Computed values

1. O-vacancy defect near the interface between HfO2 and GaN(0001), 3.5 Å deep in a-HfO2 on N-face GaN (000-1), interface 2, 4 Hf neighbours: HSE (remark: one site in one model; one charge is only metastable; this method missed its lab check) transition level above valence band of GaN (+1/0) 3.30 eV, transition level below conduction band of GaN (+1/0) -0.09 eV, transition level above valence band of amorphous HfO2 (+1/0) 4.16 eV, transition level below conduction band of amorphous HfO2 (+1/0) 1.40 eV
2. (V_O + 2H) defect near the interface of SiO2 on the polar surfaces of GaN, a-SiO2/GaN(0001) Ga-face, interface 1, 0.7 Å into the a-SiO2: TASK (remark: one site in one model; a metastable level in HSE06; the passivant doesn't stay bonded at the defect; the same calculation in HSE06 missed its lab check) transition level above valence band of GaN (+4/+3) 1.32 eV
3. N-vacancy defect near the interface between Al2SiO5 and GaN(0001), 0.8 Å deep in GaN, interface 2, N-face (000-1) GaN/Al2SiO5: HISS (remark: one site in one model; includes a wider rearrangement of the stack; the same calculation in HSE06 missed its lab check) transition level above valence band of GaN (+3/+1) 1.13 eV, transition level above valence band of GaN (+1/-1) 4.00 eV
4. Si dangling bond with N_3 back-bonding and an added Br, near the Si3N4/GaN interface on the polar faces, a-Si3N4/GaN(000-1) N-face, interface 2, 1.0 Å into the a-Si3N4: HSE (remark: one site in one model; a lower structure may be missing; the defect moves or rebonds away from this site; this method missed its lab check) transition level above valence band of GaN (+1/0) 1.72 eV